Computed values

Calculations on the reaction C3H9OSi* + H2 → C3H10OSi + H* at a full inhibitor layer of (dimethylamino)trimethylsilane (bound by SiMe3(NMe2) + H* → SiC3H9* + C2H7N; 3.9 per nm²) on a-Ta2O5 with an OH site density of 4.7 sites/nm² (1.27 nm² cell) with r²SCAN+rVV10 (remark: one patch of a glass that a learned potential made; the slab has a lower form) yield a Bader atomic charge of the O atom taking part in the reaction, at the transition state of -1.45 e.